First-principles data

LuCrOS2 (space group C2/m) was studied in r2SCAN, where its electrons per atom (filled shells, Lu 5d) equals 1.3, its band centre from the valence band top (filled shells, Lu 5d) equals -4.15 eV, its electrons per atom (filled shells, Lu 4f) equals 14, its band centre from the valence band top (filled shells, Lu 4f) equals -4.49 eV, its electrons per atom (filled shells, Cr 3d) equals 4.5 and its band centre from the valence band top (filled shells, Cr 3d) equals -2.58 eV.
Within r2SCAN, the barium indium nitride Ba9In4N (space group No. 87) is found to have an electrons per atom (filled shells, N 2p) of 4.7 and a band centre from the Fermi level (filled shells, N 2p) of -1.63 eV.
Tl2Ni2TeO6 (space group C2/m) was studied in r2SCAN+U, where its electrons per atom (filled shells, Te 5s) equals 0.7, its band centre from the valence band top (filled shells, Te 5s) equals -9.82 eV, its electrons per atom (filled shells, Te 5p) equals 1.3, its band centre from the valence band top (filled shells, Te 5p) equals -5.82 eV, its electrons per atom (filled shells, O 2p) equals 5.0 and its band centre from the valence band top (filled shells, O 2p) equals -3.11 eV.
the lanthanum palladium platinum silicide LaPdPtSi (space group No. 129) was studied in r2SCAN, where its electrons per atom (filled shells, Pt 5d) equals 9.0, its band centre from the Fermi level (filled shells, Pt 5d) equals -3.38 eV, its electrons per atom (filled shells, Si 3p) equals 2.7 and its band centre from the Fermi level (filled shells, Si 3p) equals -3.83 eV.